{"compound": "MnSe", "space_group": "Cmc2₁", "method": "HSE06", "net spin moment [μ_B/atom]": 0.00}